| formula | space group | method | theoretical bandgap [eV] |
|---|---|---|---|
| Be$_{2}$TeS | P$\bar{4}$m2, tetragonal | HSE06@PBE | 2.31 |